Computed values

Crystal  Symmetry  System  Theory  WF [eV]
B3 Be1 Cr1 Nd1  #65  (131) surface plane  r2SCAN  3.7